Computed values

Calculations on Ba$_{2}$LaO$_{9}$Ti$_{3}$ in Cmmm, no. 65 with r2SCAN+U yield a plasma frequency of 2.11 eV, a rms Fermi velocity of 3.72 ×10⁵ m/s, a resistivity times mean free path of 43.0 ×10⁻¹⁶ Ω m², a lowest plasma frequency of 1.90 eV, a highest plasma frequency of 2.42 eV and a resistivity times mean free path along best axis of 32.6 ×10⁻¹⁶ Ω m².